GaYB2O6 [R-3] by r2SCAN meta-GGA -> electron effective mass m* 0.66 m0
Li3PSe4 [I-42m] by GGA-PBEsol -> calculated lowest direct bandgap 1.944 eV